Calculated properties

cuprite (Cu$_{2}$O), diffusion of interstitial Ar, path: the lowest for long-range travel, charge 0 | GGA-PBEsol (remark: not a true saddle in this method; an unconfirmed saddle; depends on the cell's size; not checked against measurements) | lowest principal value of the saddle's elastic dipole less the ground state's orientation average (positive if it expands the crystal) -15.0 eV | middle principal value of the saddle's elastic dipole less the ground state's orientation average (positive if it expands the crystal) -14.0 eV | highest principal value of the saddle's elastic dipole less the ground state's orientation average (positive if it expands the crystal) -7.0 eV
WC-type TaN, diffusion of the Pt$_\text{Ta}$-Vac$_\text{Ta}$ complex, path: the lowest for long-range travel within one plane | r²SCAN (remark: not checked against measurements) | lowest principal value of the saddle's elastic dipole less the ground state's orientation average (positive if it expands the crystal) 0.9 eV | middle principal value of the saddle's elastic dipole less the ground state's orientation average (positive if it expands the crystal) 2.4 eV | highest principal value of the saddle's elastic dipole less the ground state's orientation average (positive if it expands the crystal) 14.2 eV
HfSiO$_{4}$ (I4$_{1}$/amd), diffusion of interstitial Ta, path: the lowest for long-range travel along one line, charge +2 | HSE (remark: a rival form or path lies close; the supercell may bias an open shell's anisotropy; not checked against measurements) | lowest principal value of the saddle's elastic dipole less the ground state's orientation average (positive if it expands the crystal) -8.7 eV | middle principal value of the saddle's elastic dipole less the ground state's orientation average (positive if it expands the crystal) 3.2 eV | highest principal value of the saddle's elastic dipole less the ground state's orientation average (positive if it expands the crystal) 8.6 eV
MgO, diffusion of interstitial Pd, path: the lowest for long-range travel, charge 0 | HSE (remark: not checked against measurements) | lowest principal value of the saddle's elastic dipole less the ground state's orientation average (positive if it expands the crystal) -3.0 eV | middle principal value of the saddle's elastic dipole less the ground state's orientation average (positive if it expands the crystal) 0.3 eV | highest principal value of the saddle's elastic dipole less the ground state's orientation average (positive if it expands the crystal) 4.3 eV
rhombohedral LaAlO3 (R-3c), V migration by the interstitial mechanism, path: the lowest for long-range travel along one line, charge +2 | GGA-PBEsol (remark: rough, as the host's stress is far from linear; a rival form or path lies close; the supercell may bias an open shell's anisotropy; not checked against measurements) | lowest principal value of the saddle's elastic dipole less the ground state's orientation average (positive if it expands the crystal) -10.3 eV | middle principal value of the saddle's elastic dipole less the ground state's orientation average (positive if it expands the crystal) -6.3 eV | highest principal value of the saddle's elastic dipole less the ground state's orientation average (positive if it expands the crystal) 22.7 eV
cubic BAs (F$\bar{4}$3m), diffusion of interstitial Ru, path: the lowest for long-range travel, charge 0 | GGA-PBEsol (remark: not checked against measurements) | lowest principal value of the saddle's elastic dipole less the ground state's orientation average (positive if it expands the crystal) -2.6 eV | middle principal value of the saddle's elastic dipole less the ground state's orientation average (positive if it expands the crystal) 5.2 eV | highest principal value of the saddle's elastic dipole less the ground state's orientation average (positive if it expands the crystal) 10.8 eV
α-quartz GeO2 (P3121), Br migration by the interstitial mechanism, path: the lowest for long-range travel along one line, charge -1 | GGA-PBEsol (remark: a rival form or path lies close; not checked against measurements) | lowest principal value of the saddle's elastic dipole less the ground state's orientation average (positive if it expands the crystal) -1.1 eV | middle principal value of the saddle's elastic dipole less the ground state's orientation average (positive if it expands the crystal) 1.2 eV | highest principal value of the saddle's elastic dipole less the ground state's orientation average (positive if it expands the crystal) 5.1 eV
InP, diffusion of the Fe$_\text{In}$-Vac$_\text{In}$ complex, path: the lowest for long-range travel, charge -3 | GGA-PBEsol (remark: a rival form or path lies close; the same calculation in r2SCAN missed its lab check) | lowest principal value of the saddle's elastic dipole less the ground state's orientation average (positive if it expands the crystal) -1.2 eV | middle principal value of the saddle's elastic dipole less the ground state's orientation average (positive if it expands the crystal) 0.0 eV | highest principal value of the saddle's elastic dipole less the ground state's orientation average (positive if it expands the crystal) 4.3 eV
zinc-blende ZnS, diffusion of the Cd$_\text{Zn}$-Vac$_\text{Zn}$ complex, path: the lowest for long-range travel, charge -2 | GGA-PBEsol (remark: a rival form or path lies close; not checked against measurements) | lowest principal value of the saddle's elastic dipole less the ground state's orientation average (positive if it expands the crystal) -5.2 eV | middle principal value of the saddle's elastic dipole less the ground state's orientation average (positive if it expands the crystal) -1.2 eV | highest principal value of the saddle's elastic dipole less the ground state's orientation average (positive if it expands the crystal) 2.1 eV
zinc-blende CdTe (F-43m), F migration by the interstitial mechanism, path: the lowest for long-range travel, charge -1 | HSE (remark: not checked against measurements) | lowest principal value of the saddle's elastic dipole less the ground state's orientation average (positive if it expands the crystal) -2.7 eV | middle principal value of the saddle's elastic dipole less the ground state's orientation average (positive if it expands the crystal) -2.0 eV | highest principal value of the saddle's elastic dipole less the ground state's orientation average (positive if it expands the crystal) 3.1 eV
hcp Ti, diffusion of the Cr$_\text{Ti}$-Vac$_\text{Ti}$ complex, path: the lowest for long-range travel within one plane | GGA-PBEsol (remark: a rival form or path lies close; this method missed its lab check) | lowest principal value of the saddle's elastic dipole less the ground state's orientation average (positive if it expands the crystal) -2.4 eV | middle principal value of the saddle's elastic dipole less the ground state's orientation average (positive if it expands the crystal) 0.8 eV | highest principal value of the saddle's elastic dipole less the ground state's orientation average (positive if it expands the crystal) 3.8 eV
zinc-blende GaP (F-43m), Ge migration by the interstitial mechanism, path: the lowest for long-range travel, charge 0 | HSE (remark: a rival form or path lies close; not checked against measurements) | lowest principal value of the saddle's elastic dipole less the ground state's orientation average (positive if it expands the crystal) -6.6 eV | middle principal value of the saddle's elastic dipole less the ground state's orientation average (positive if it expands the crystal) -1.7 eV | highest principal value of the saddle's elastic dipole less the ground state's orientation average (positive if it expands the crystal) 8.9 eV